Computed values

* CH3 adsorbed on hydroxylated monoclinic ZrO2(-111), with 4.5 bridging OH per nm², coverage 0.75 per nm², intact: r2SCAN+rVV10 Bader net charge on the adsorbed molecule or its fragments 0.02 e, vacuum level shift ΔE_vac due to adsorption -0.10 eV, absolute Hirshfeld spin moment of the adsorbate 0.86 μ_B
* gaseous GeMe3, name: trimethylgermanium: binary-encounter-Bethe (BEB) theory on Hartree-Fock orbitals with an ωB97M-V threshold (remark: not checked against measurements) electron collisional ionisation rate coefficient in a Maxwellian plasma with kT_e = 2 eV 6.9e-16 m³/s, electron collisional ionisation rate coefficient in a Maxwellian plasma with kT_e = 3 eV 3.9e-15 m³/s, electron collisional ionisation rate coefficient in a Maxwellian plasma with kT_e = 5 eV 2.1e-14 m³/s, electron collisional ionisation rate coefficient in a Maxwellian plasma with kT_e = 10 eV 9.6e-14 m³/s
* CaCu5-type SrPt5, r2SCAN-relaxed structure: r2SCAN resistivity–mean free path product for transport along a, constant-λ approximation 15.3 ×10⁻¹⁶ Ω m², product of bulk resistivity and electron mean free path for current along c, with constant mean free path 9.41 ×10⁻¹⁶ Ω m², ρ×λ figure of merit (constant mean free path, from the isotropic average of the conductivity tensor) 12.7 ×10⁻¹⁶ Ω m²
* WAs2 (C2/m, No. 12), crystal structure from r²SCAN, cell edges b, c, a in order of increasing length: HSE06 + Boltzmann transport with a constant mean free path (remark: not checked against measurements) orbital contribution to the transverse MR ratio (3-axis avg., B·λ = 100 T·nm) 1.4 %, orbital contribution to the transverse MR ratio (3-axis avg., B·λ = 1000 T·nm) 48 %, longitudinal orbital MR ratio [ρ(B) − ρ(0)]/ρ(0) at Bℓ = 100 T nm, three-axis mean 0.82 %, longitudinal orbital MR ratio [ρ(B) − ρ(0)]/ρ(0) at Bℓ = 1000 T nm, three-axis mean 22 %
* Si, C–C defect pair (C_{Si}–C_{i}), charge 0, D2d symmetry, local vibrational mode: the 2nd highest of 3, 2-fold degenerate: r2SCAN (remark: the ground state's spin is unsure) fractional contribution of one of the defect's two carbon atoms to the kinetic energy of the mode 0.40, proportion of the vibrational mode's kinetic energy carried by the other atom of the defect's C pair 0.40, mode KE fraction on one Si at 1.90 Å from defect C (max. of 4 values) 0.05, fraction of the mode's kinetic energy on a Si atom 1.90 Å from the defect's C atom (2nd largest fraction among 4 such atoms) 0.05, fraction of the mode's kinetic energy on a Si atom 1.90 Å from the defect's C atom (3rd largest fraction among 4 such atoms) 0.05, fraction of the mode's kinetic energy on a Si atom 1.90 Å from the defect's C atom (4th largest fraction among 4 such atoms) 0.05
* Nd-doped monoclinic ZrO2 (P21/c) with Nd on 6.25% of cation sites and charge-compensating vacancies on 1.56% of O sites, fully relaxed, single Zr30Nd2O63 SQS: r2SCAN+rVV10 (remark: not checked against measurements) average high-frequency dielectric constant ε_∞ 4.85
* excess fluorine atom in a-Ta36Si14N50, averaged over structural models: r2SCAN on a learned potential's geometries (remark: a learned potential made the glass; too high, as those sites weren't relaxed in DFT) median energy of its other sites above the most stable 2.07 eV
* gaseous AlMe3(PMe3)⁺, doublet, cation of: trimethyl(trimethylphosphine)aluminium: ωB97X-D3(BJ) E_ZPE 6.000 eV
* outward hydrogen transport at the (111)-oriented rhodium surface, the most weakly bound atom of an adsorbed layer of 14.2 H atoms/nm² (8 per cell), with the others left on the surface, from its most stable site 2.15 to 4.3 Å deep to that up to 2.15 Å deep, no tunneling: rev-vdW-DF2 + harmonic transition-state theory (remark: not checked against measurements) lg(k/s⁻¹) at 200 °C 7.4, lg(k/s⁻¹) at 300 °C 8.3, lg(k/s⁻¹) at 400 °C 9.0
* initially bare diamond(100), with symmetric dimers (2×1), after adsorbing 15.8 H per nm², reaction H(g) → H(surface), 1.01 nm² cell: r2SCAN+rVV10 (remark: this method missed its lab check on metals; r2SCAN+rVV10's magnetism here may be an artefact) cumulative average reaction energy up to this coverage, starting from zero -4.34 eV
* CrB-type NiB: RPBE (remark: not checked against measurements) λ 0.221, transport electron-phonon coupling constant λ_tr along a 0.233, λ_tr (∥ b) 0.264, transport electron-phonon coupling constant λ_tr along c 0.281, logarithmic mean phonon energy, ω_log 30.8 meV
* organosilicate glass (SiCOH) with CH3/Si = 1 (Si22C22O33H66 model), reaction Si-CH3 + NH3 → Si-NH2 + CH4 of one molecule with one Si-CH3 bond, scission of a representative 1.83 Å bond, with 3 O and 1 C around the attacked silicon and 3 H and 1 Si around the leaving carbon, whose other bonds lie 110°, 111° and 111° from it: PBE0-D3(BJ) on r2SCAN+rVV10 geometries (remark: the same calculation in r2SCAN+rVV10 missed its lab check on reaction energies; the glass is a bond-switching model; the molecule splits at another bond first) reaction energy ΔE (from the isolated molecule and bare glass, byproduct released as gas, negative if favorable) -0.64 eV
* amorphous Ga-Zn mixed oxide with a molar Ga-to-Zn ratio of 1:5, Zn atom (bonded to 4 O; 3.30 Å from the defect) at interstitial H (charge -1; as a hydroxyl; nearest metals Zn at 2.4 Å, Zn at 2.4 Å, Zn at 2.6 Å, Zn at 2.6 Å and Zn at 3.3 Å): HSE06 on r2SCAN geometries (remark: such values missed their lab check; a learned potential made the glass; it may ionize in a larger cell; metals trap two of the electrons, and in HSE06 such forms are almost never as stable as charge +1; includes a lasting rearrangement of the glass) ⁶⁷Zn C_Q 24.8 MHz
* amorphous In-Ga-Zn oxide (In:Ga:Zn = 1:3:2), 12 In atoms, defect-free, quenched sample 5: LAK on r2SCAN geometries (remark: such values missed their lab check, which had only other elements; a learned potential made the glass) site-averaged absolute value of C_Q for ¹¹⁵In (all In sites) 194 MHz, magnitude of the ¹¹⁵In quadrupole coupling constant C_Q averaged over the 7 atoms with 5 O nearest neighbors 213 MHz, magnitude of the ¹¹⁵In quadrupole coupling constant C_Q averaged over the 5 atoms with 6 O nearest neighbors 167 MHz
* Os⁺ + OH + 2e⁻ product channel in the electron ionization of gas-phase Os(OH): r2SCAN-D4//ωB97X-D3(BJ) (remark: not checked against measurements; includes a large, rough spin-orbit shift) 0 K thermochemical threshold energy 12.23 eV
* [As(C2O4)(OH)] in water, trigonal pyramidal, singlet, ligand bound by 2 carboxyl O; ligand, in any protonation state: oxalate: ωB97M-V/SMD//B3LYP-D4 with no outer waters As–ligand Wiberg bond order (carboxyl O donor) 0.64, Wiberg bond index (WBI) between As and the hydroxo ligand 0.91
* the gas-phase dissociative electron attachment e⁻ + ZrF4(py) → ZrF3(py)⁻ (rearranged) + F, py: pyridine: r2SCAN-D4//ωB97X-D3(BJ) (remark: not checked against measurements) 0 K thermochemical threshold energy 4.93 eV
* O-vacancy defect in a-InGaZnO4 cooled at 270 K ps⁻¹, O-In3Ga1 sites, averaged: r2SCAN (remark: a learned potential made the glass; not checked against measurements) ΔE_site relative to the average oxygen site (charge +2) 0.15 eV
* parkerite-type Pd3Bi2Se2, r2SCAN-optimized geometry, lattice parameters a > b > c: PBEsol + Boltzmann transport with a constant mean free path (remark: not checked against measurements) orbital contribution to the transverse MR ratio (3-axis avg., B·λ = 100 T·nm) 1.6 %, orbital contribution to the transverse MR ratio (3-axis avg., B·λ = 1000 T·nm) 48 %, longitudinal orbital MR ratio [ρ(B) − ρ(0)]/ρ(0) at Bℓ = 100 T nm, three-axis mean 0.80 %, longitudinal orbital MR ratio [ρ(B) − ρ(0)]/ρ(0) at Bℓ = 1000 T nm, three-axis mean 17 %
* HfAl (Cmcm, No. 63), 0.2 atomic percent excess hafnium: r2SCAN + transition-state theory with r2SCAN vibrations (remark: this method missed its lab check on diffusion in compounds; a lower path may exist) Arrhenius activation energy of the c-axis mass-transport diffusion coefficient of Al (not the tracer coefficient) at 300 °C 2.40 eV, log₁₀(D_c / cm² s⁻¹) for net Al transport at 100 °C (non-tracer) -36.4, log₁₀(D_c / cm² s⁻¹) for net Al transport at 300 °C (non-tracer) -25.4, log₁₀(D_c / cm² s⁻¹) for net Al transport at 400 °C (non-tracer) -22.2, pre-exponential factor of the net-transport (non-tracer) diffusion coefficient of Al along the c axis 6e-05 cm²/s, ΔV* for Al diffusion ∥ c (net transport, not tracer) 0.57 atomic volumes
* reaction CHC* → CH* + C* on Si-terminated hexagonal MoSi2(10-11): r2SCAN+rVV10//rev-vdW-DF2 (remark: not checked against measurements) reaction energy with each species adsorbed separately 0.13 eV
* rutile SnO2 (P42/mnm, No. 136), F–N defect pair (F_{O}–N_{O}), ground-state structure at each charge state q: r2SCAN (remark: the supercell may bias an open shell's anisotropy; not checked against measurements) lowest of the three principal elastic dipole components, charge +1, Fermi level pinned to the VBM (positive = lattice dilation) -2.3 eV, intermediate principal double-force moment of the defect (elastic dipole, positive = expansive), charge +1, Fermi level at the top of the valence band 6.5 eV, maximum eigenvalue of the elastic dipole tensor P_ij for q = +1 and E_F = E_VBM (positive = expansive) 10.3 eV
* La2Si2O7 glass, reaction La-O + HF → La-F + H-O of one molecule with one La-O bond, at one 2.38 Å bond picked for a low transition state, with the attacked La bonded to 6 O, and the leaving O to 1 Si and 2 La at angles of 105° and 138° to the bond, in the product: r2SCAN+rVV10 (remark: a learned potential made the glass; other bonds change too; the molecule falls apart with no barrier; the attacked bond doesn't fully break) Bader charge on the attacked La atom 2.24 e, q_Bader(leaving O) -1.50 e, Bader charge on the F atom of the molecule -0.83 e, q_Bader(transferred H) 0.64 e
* wz-GaN with a cation-site Gd concentration of 8.33%, (0001) epitaxial film, +1% biaxial strain, alloy modeled by one Ga44Gd4N48 SQS: r2SCAN+rVV10 cell volume per cation 23.97 Å³, c-to-a ratio 1.587, mean wurtzite u value 0.3822, mean biaxial stress (tension positive) 3.7 GPa
* SiHCl3* ⟶ SiHCl2* + Cl* dissociation on the mixed Ru/Si-terminated (110) facet of RuSi (CsCl type): RPBE//rev-vdW-DF2 (remark: not checked against measurements) reaction energy with each species adsorbed separately -0.87 eV
* second transition state for cleavage of the Si–O bond in the SiO2 cluster model Si(OSiH3)2(OH)-OSiH3 by NH2O⁻ in water, 3 further explicit waters, etchant at 1 mol/L, associative path; at this point: Si-O forms: ωB97M-V/SMD//B3LYP-D4 Wiberg bond index of the Si–O bond to the leaving group 0.60, IAO partial charge of the central Si 1.81 e, partial charge on the leaving oxygen from intrinsic atomic orbital analysis -1.03 e, forming-bond Si–O Wiberg index 0.14
* bare monoclinic HfO2(001), surface Hf atom (bonded to 4 O, and to Cl of the adsorbate; 0.5 Å below the adsorbate-free surface's top heavy atom) beside reacted MoO2Cl2 (split into ClMoO2 (on Hf and O) and Cl (on Hf)), coverage 0.95 per nm²: HSE06 ΔSCF on r2SCAN+rVV10 geometries (remark: its lab check passed, but had no case like this; the surface is metastable, as it has a lower form; other products may be lower; less sure for a transition metal in a compound) Hf 4f7/2 BE shift from the substrate signal 0.18 eV
* yttrium-doped HfO2 in the polar Pca2_1 phase, Y on 12.5% of cation sites with compensating V_O on 3.12% of O sites, (001) epitaxial film, 0% biaxial strain, alloy modeled by one Hf28Y4O62 SQS: r2SCAN+rVV10 calculated density 9.721 g/cc, effective polar phonon frequency 293 cm⁻¹
* bixbyite In2O3 (Ia-3, No. 206), C replacing O (C_{O}), charge +4, atom: In with 4 O at 2.06 to 2.18 Å and 1 C at 2.28 Å, 2.3 Å from the defect: HSE06 ΔSCF on r2SCAN geometries (remark: such values missed their lab check, which had only other elements; metastable, as the same atoms form a lower defect) In 3d XPS chemical shift vs. the equivalent site in the defect-free crystal 1.82 eV, In 3d core-level binding energy shift relative to the average over In sites in the perfect crystal 1.78 eV
* NiI2 adsorbed on Ni/Si-terminated NiSi(111): r2SCAN+rVV10//rev-vdW-DF2 (remark: the same calculation in rev-vdW-DF2 missed its lab check on binding energies; some starts fell apart, so it may be short-lived) harmonic ΔG_ads at 200 °C, 10 Pa -2.79 eV, harmonic ΔG_ads at 300 °C, 10 Pa -2.52 eV, harmonic ΔG_ads at 400 °C, 10 Pa -2.25 eV
* amorphous In-Zn mixed oxide with a molar In-to-Zn ratio of 5:1, H atom (of a hydroxyl; nearest O at 1.007 and 1.65 Å; its O has In at 2.24 Å (which has 6 O), In at 2.27 Å (6 O), In at 2.33 Å (6 O)) at interstitial H (charge +1; as a hydroxyl; nearest metals Zn at 2.2 Å, In at 2.5 Å, In at 2.5 Å, Zn at 2.7 Å and In at 2.8 Å): r2SCAN (remark: such values missed their lab check, which had only other elements; a learned potential made the glass) ²H quadrupolar coupling constant (C_Q) 0.176 MHz, asymmetry parameter η of the electric field gradient tensor 0.12
* TiN (100), bare, MoF6 adsorbed on a full inhibitor layer of ethanol (bound by EtOH → C2H5O* + ½ H2; 6.7 per nm²), 1.78 nm² surface unit cell, gas-phase pressure of 10 Pa: transition-state theory on rev-vdW-DF2//r2SCAN+rVV10 (remark: not checked against measurements; each molecule is taken to wait as the bound ion; it binds more strongly between the inhibitors; its electronic state is in doubt; the adsorbed precursor is ionized, so this holds only at about one per cell; with estimated vibrations) log10 of the fractional coverage of physisorbed or chemisorbed intact molecules in equilibrium with the gas at 400 °C, not counting reactions -2.8